hexagonal TaSnSe2 (space group No. 187), (11-20)-oriented surface, 10.2 Å thick film by DFT (PBEsol) (remark: doubtful) -> D(E) averaged from about 0.2 eV below to about 0.2 eV above EF 0.428 states/eV per atom
orthorhombic Mn3Al2B2 (space group No. 65), (100)-oriented surface, 5.7 Å thick film by mTASK -> D(E) averaged from about 0.2 eV below to about 0.2 eV above EF 0.339 states/eV per atom, spin polarisation near the Fermi level -11.56 %